Computed values

| Compound | Symmetry | Method | Result |
|---|---|---|---|
| CoPdNi | P3m1, trigonal | DFT-PBE | C12 132.0 GPa; C13 108.1 GPa; C33 331.8 GPa; C44 70.73 GPa; largest local magnetic moment (spin contribution) 1.865 μ_B; Poisson's ratio ν_H in the Hill approximation 0.308 |
| CoCuAl2 | P4/mmm | DFT-PBE | C12 101.0 GPa; C13 123.0 GPa; C33 167.6 GPa; C44 113.3 GPa; largest local magnetic moment (spin contribution) 0.536 μ_B |
| Fe2PtNi | P4/mmm, tetragonal | DFT-PBEsol | C12 192.1 GPa; C13 162.2 GPa; C33 335.3 GPa; C44 139.3 GPa; Poisson's ratio ν_H in the Hill approximation 0.291 |
| Fe2CoAl | P4/mmm | DFT-PBEsol | C12 106.0 GPa; C13 175.7 GPa; C33 191.3 GPa; C44 137.2 GPa; largest local magnetic moment (spin contribution) 1.949 μ_B |